Simulation summary

With GGA-PBEsol, we obtain for the indium sulfide In2S3 (Imm2) (uniaxial strain ε = +2% along [100]) an elastic strain energy of 1.756 meV per atom and a uniaxial stress (tension positive) of 1.142 GPa.